Calculated properties

[r2SCAN+rVV10] Cs₂TiSiS₆ (P1̄): formation enthalpy = -1.2 eV atom⁻¹
[r2SCAN+rVV10] Tl₂Cu₂SiSe₄ (Ibam): shear modulus G = 16.5 GPa, Young's modulus = 43.4 GPa
[r2SCAN] TlBa₂SbO₆ (R3̄): r2SCAN high-frequency relative permittivity = 5.31
[DD-r2SCANH with spin-orbit coupling] HfSeS (P21/m): computed E_g = 1.5 eV
[r2SCAN+U+V (U and V by linear response)] KNiCrF₆ (F4̄3m), element: Cr: r2SCAN+U+V band gap = 6.11 eV
[PBE] TaIrSi (F4̄3m), compare: structure: electronic band gap at the PBE level = 0.80 eV
[DD-r2SCANH] MgSiO₂(OH)₂ (Pm): minimum direct energy gap less the fundamental gap with the dielectric-dependent hybrid DD-r²SCANH = 0.00 eV
[r2SCAN] K2Cu2ThS4 (C2/m): crystallographic density D_x = 4.51 g/cm³, formation energy with respect to competing phases = 1 meV per atom, E_coh = 4.45 eV atom⁻¹
[PBE] Cu3Au-type Ni₃Pt: largest local moment = 0.74 μ_B, saturation magnetisation μ_0M_s = 0.59 T, abs(P(E_F)) = 74 %, energy gain of the FM state over the most stable alternative spin configuration = 46 meV per magnetic atom; vs observed: saturation moment per atom = 0.38 μB (Cu3Au type (L1_2), ordered, annealed, ordered; extrapolated to 0 K)
[r2SCAN+rVV10] K3Li9Bi4 (Pm-3m): crystallographic density D_x = 4.58 g/cm³, formation energy with respect to competing phases = 55 meV per atom, E_coh = 2.27 eV atom⁻¹
[PBE] WOs (P-6m2): average volume per atom = 15 Å³/atom
[r2SCAN+rVV10] NiBO₃ (R3̄): formation enthalpy = -1.8 eV atom⁻¹